DFT results

- AgCdO2 [C2/m]: HSE06 calculated direct band gap 0.97 eV
- hexagonal BeBiK [P6_3/mmc]: HSE06 calculated direct band gap 1.25 eV